Calculated properties

La₆RhSb₂ (space group P31m), tin incorporated on the antimony sublattice, 1 out of 6
functional: DFT (PBEsol)
substitution energy: 0.87 eV

CsLiHgSe₂ (space group I-4m2), zinc incorporated on the lithium sublattice, 1 out of 5
functional: r2SCAN meta-GGA
substitution energy: 2.15 eV

NbAu₂ (space group P6/mmm), cadmium incorporated on the gold sublattice, 1 out of 18
functional: DFT (PBEsol)
substitution energy: 0.66 eV

AgGaSTe (space group Cc), indium incorporated on the gallium sublattice, 1 out of 8
functional: vdW-DF3-opt2
remark: doubtful: it includes the strain energy of another functional's geometry
substitution energy: 0.19 eV

tetragonal VIr, lead incorporated on the iridium sublattice, 1 out of 16
functional: DFT (PBEsol)
substitution energy: 2.14 eV

Ag₂ZnSnS₃Te (space group P1), bismuth incorporated on the tellurium sublattice, 1 out of 5
functional: r2SCAN+rVV10
remark: doubtful: it includes the strain energy of another functional's geometry
substitution energy: 1.14 eV

La₂ScPdO₆ (space group C2/m), nitrogen incorporated on the oxygen sublattice (4-fold site), 1 out of 18
functional: DFT (PBEsol)
substitution energy: 3.57 eV

ε-gallium monoselenide, magnesium incorporated on the selenium sublattice (site 2 of 2), 1 out of 16
functional: DFT (PBEsol)
remark: doubtful: it includes the strain energy of another functional's geometry
substitution energy: 2.39 eV

SnGe (space group P-4m2), As substituting for Ge (next to 2 Ge and 2 Sn), 1 in 16
functional: r2SCAN+rVV10+SOC
remark: doubtful: it includes the strain energy of another functional's geometry
substitution energy: 0.16 eV

SrMg₄AgZn₂ (space group R-3m), gold incorporated on the silver sublattice, 1 out of 4
functional: r2SCAN+D3(BJ)-ATM
substitution energy: -1.05 eV

RbICl (space group P-1), barium incorporated on the rubidium sublattice, 1 out of 10
functional: AM05
remark: doubtful: it includes the strain energy of another functional's geometry
substitution energy: -1.64 eV

Pb₅Se₂Te₃ (space group Fmmm), indium incorporated on the lead sublattice (next to 5 Se and 1 Te), 1 out of 15
functional: DFT (PBEsol)
substitution energy: 0.51 eV

NiSi₂ (nickel disilicide) (space group Fm-3m), scandium incorporated on the nickel sublattice, 1 out of 8
functional: MACE-MPA-0 (machine-learned potential)
substitution energy: 1.85 eV

ilmenite CdSnO3 (space group R-3), C substituting for O, 1 in 24
functional: SevenNet-l3i5 (machine-learned potential)
substitution energy: 6.69 eV

Pd₂Ge (space group P31m), platinum incorporated on the germanium sublattice (site 2 of 2), 1 out of 9
functional: r2SCAN+D3(BJ)+SOC
remark: doubtful: it includes the strain energy of another functional's geometry
substitution energy: 1.99 eV

B3 zinc monoxide, silver incorporated on the zinc sublattice, 1 out of 16
functional: optPBE-vdW
substitution energy: 3.83 eV

MoN (space group P31c), Hf substituting for Mo (site 1 of 2), 1 in 24
functional: r2SCAN meta-GGA
remark: doubtful: a reported test of magnetic order or of stability may not show what is said of it
substitution energy: -2.05 eV

Ta₇WC₄ (space group Pm), molybdenum incorporated on the tantalum sublattice (site 5 of 7), 1 out of 14
functional: r2SCAN+SOC
remark: doubtful: it includes the strain energy of another functional's geometry
substitution energy: 1.00 eV

CaAs₂ (space group Pnma), silicon incorporated on the arsenic sublattice (7-fold site), 1 out of 16
functional: HSE06 hybrid DFT
remark: doubtful: it includes the strain energy of another functional's geometry
substitution energy: 0.97 eV

CaY2Al9 (space group R-3m), Lu substituting for Y, 1 in 8
functional: r2SCAN+SOC
substitution energy: 0.17 eV

Heusler TiCu₂Al, rhenium incorporated on the titanium sublattice, 1 out of 8
functional: DFT (PBEsol)
substitution energy: 2.71 eV

Pa3As4 (space group I-43d), Sb substituting for As, 1 in 16
functional: PET-OMat-S (machine-learned potential)
substitution energy: 1.14 eV

Ta2Ni2GeSi (space group Pmc21), As substituting for Si, 1 in 4
functional: r2SCAN+SOC
remark: doubtful: it includes the strain energy of another functional's geometry
substitution energy: 0.64 eV

TaNbN (space group P-3m1), zirconium incorporated on the niobium sublattice, 1 out of 8
functional: HSE06 hybrid DFT
substitution energy: -0.59 eV